First-principles data

[r²SCAN] YAuAl (space group Pnma), (101) facet, terminated by Y2Au over Al: surface energy σ = 1.17 J/m2
[r²SCAN] PuWC2 (space group Pnma), (100) facet, terminated by C over C and PuW: WF = 4.18 eV
[r²SCAN+rVV10] stannite Cu2ZnSiTe4, (110) facet, terminated by Cu2Te2 over ZnSiTe2: WF = 5.29 eV
[HSE06] SiS2 (space group P21/c), Ti on Si's site: (0/1-) acceptor level above the valence band = 2.74 eV, (0/1-) acceptor level below the conduction band = 1.34 eV
[r²SCAN+rVV10] cadmium sulfide (space group P63mc), (10-10) facet, terminated by CdS over Cd2S2: Cd surface-atom displacement along the outward normal, referenced to the slab center = -0.65 Å, S surface-atom displacement along the outward normal, referenced to the slab center = 0.19 Å
[HSE06] 2H-molybdenum disulfide, vacancy–F complex (V_S–F_S): (0/1-) acceptor level above the valence band = 0.91 eV, (0/1-) acceptor level below the conduction band = 0.53 eV
[r²SCAN] NdRu2P2 (space group I4/mmm): V/N = 16.9 A^3/atom
[r²SCAN] zinc-blende boron nitride (space group F-43m), Zr interstitial migration, q=+2: 3D migration energy barrier E_m = 3.68 eV
[r²SCAN with HSE06 band edges] MgZn3Se4 (space group I-42m), Ni on Mg's site: PL FWHM (300 K, hole capture, initial charge -1) = 0.25 eV
[r²SCAN+U] FeCrF5 (space group P-1), (1-13) surface, ending in F over FeCrF3: site-projected magnetic moment of the outermost Fe atoms = 3.42 Bohr magnetons, site-projected magnetic moment of the outermost Cr atoms = 2.33 Bohr magnetons
[HSE06] beta-gallium oxide (space group C2/m), Sn–Ca complex (Sn_Ga–Ca_Ga) (remark: shallow levels aren't counted): q_max (most positive stable charge) = 1 e, lower limit of the stable charge-state range = 0 e
[r²SCAN with HSE06 band edges] cubic scandium oxide, interstitial Mg (Mg_i), in the growth that favours it most (remark: further charges may be stable): defect formation energy of the +2 charge state for E_F at the valence band edge = -5.76 eV, defect formation energy of the +1 charge state for E_F at the valence band edge = -1.13 eV, defect formation energy of the 0 charge state for E_F at the valence band edge = 3.84 eV
[r²SCAN] cubic quadruple perovskite LaMn7O12, (100) facet, terminated by half a plane of O over 2 O and 4 Mn: WF = 4.76 eV
[r²SCAN] strontium disulfide (space group I4/mcm), (101) facet, terminated by half a plane of Sr over S: surface energy σ = 0.75 J/m2
[r²SCAN] Mg4RhPd (space group P4/mmm), (100) facet, terminated by half a plane of Mg2Rh over Mg2Pd: surface energy σ = 1.40 J/m2
[HSE06] K9Fe2S7 (space group P213), (100) facet, terminated by K over KS, from the bulk band edges: CBM depth below vacuum = 0.91 eV
[r²SCAN+rVV10 with HSE06 band edges] γ-indium monoselenide (space group R3m), substitutional S on the Se site (S_Se), site 3a at 0 0 0.28, in the growth that favours it most: defect formation energy of the 0 charge state for E_F at the valence band edge = 0.08 eV
[r²SCAN] Ag3AuF12 (space group P-1), (010) surface, ending in half a plane of F over 2 F and F and, on the other side, ending in half a plane of F over Ag2F2: mean surface energy γ = 0.46 J/m2, average isotropic surface stress (positive = tensile) = 0.2 N/m
[r²SCAN with HSE06 band edges] silica (space group I-42d), substitutional Al on the Si site (Al_Si), in the growth that favours it most (remark: further charges may be stable): defect formation energy at mid-gap = 0.79 eV
[r²SCAN+rVV10 with HSE06 band edges] anti-Ruddlesden-Popper Ca4Sb2O (space group I4/mmm), Li on Ca's site, site 4c at 0 0.5 0, in the growth that favours it most: defect formation energy at mid-gap = 0.06 eV
[r²SCAN with HSE06 band edges] NaCuZrS3 (space group Cmcm), substitutional Nb on the Zr site (Nb_Zr), in the growth that favours it most: defect formation energy at mid-gap = 0.66 eV
[r²SCAN with HSE06 band edges] LaSi2P6 (space group Cmc21), Ge on P's site, site 4a at 0 0.08 0.72, in the growth that favours it most: defect formation energy at mid-gap = 0.22 eV
[r²SCAN] yttrium oxyorthogermanate (space group C2/c), neutral vacancy on the Ge sublattice (V_Ge), Ge-rich: ΔE_f = 9.54 eV
[r²SCAN] Li3RhH6 (space group Pnma), (001) facet, terminated by H over Li, 2 H and Rh: surface energy σ = 0.47 J/m2
[r²SCAN with HSE06 band edges] Y6SeO12 (space group R-3), substitutional Mg on the Y site (Mg_Y) (remark: further charges may be stable): ZPL energy for electron capture by the 0 charge state = 2.75 eV, relaxation energy for electron capture in charge state 0 = 1.31 eV, avg. phonon energy (e⁻ capture at q = 0) = 56 meV, S (Huang–Rhys, lower bound) for e⁻ capture at q = 0 = 23.3, classical NMP barrier (e⁻ capture, initial charge state 0) = 0.39 eV, PL peak position for radiative electron capture by the 0 charge state = 1.44 eV
[r²SCAN with HSE06 band edges] SnTa2O6 (space group C2/c), O self-interstitial (O_i) (remark: further charges may be stable): (0/2-) transition level above the valence band = 1.58 eV, (0/2-) transition level below the conduction band = 1.45 eV
[r²SCAN+U] mikasaite (ferric sulfate), (0001) facet, terminated by Fe over 3 O: Fe surface-atom displacement along the outward normal, referenced to the slab center = -0.85 Å
[r²SCAN] EuCuTeF (space group P4/nmm), (102) facet, terminated by CuF over Te, from the bulk band edges: CBM depth below vacuum = 2.23 eV
[r²SCAN with HSE06 band edges] orthorhombic BeSiN2 (space group Pna21), Si on N's site, site 4a at 0.08 0.62 0.37 (remark: further charges may be stable): ZPL energy for hole capture by the -1 charge state = 3.90 eV, structural relaxation energy after a defect of charge -1 captures a hole = 0.71 eV, mean energy of the phonons coupled to hole capture by a centre of charge -1 = 104 meV, lower bound on the Huang–Rhys factor S for hole capture in charge state -1 = 6.8, classical activation barrier to radiationless hole capture at a centre of charge -1 = 3.56 eV, peak emission energy E_em for hole capture at charge -1 (if radiative) = 3.19 eV
[DD-RSH-CAM] MgSiO3 (space group Pbca), Si on Mg's site, site 8c at 0.14 0.12 0.15 (remark: further charges may be stable): (2+/0) transition level above the valence band = 6.43 eV, (2+/0) transition level below the conduction band = 2.78 eV
[r²SCAN+rVV10 with HSE06 band edges] C14H14Cl2N4Zn (space group P21), substitutional Se on the Cl site (Se_Cl), site 2a at 0.39 0.02 0.13, in equilibrium with the phases into which the crystal would decompose: defect formation energy at mid-gap = 1.48 eV
[r²SCAN] TiAg3Zn12 (space group P4/mmm), neutral vacancy on the Ti sublattice (V_Ti), Ti-rich: unrelaxed defect formation energy = 1.56 eV, total moment difference (final − initial) = 0.0 Bohr magnetons